Simulation summary

1. zirconium ditelluride (ZrTe2), 2D sheet, uniaxially strained by +1% along a shortest lattice vector, transverse dimensions unchanged: GGA-PBE average DOS within approximately ±0.2 eV of the Fermi level 0.321 states/eV per atom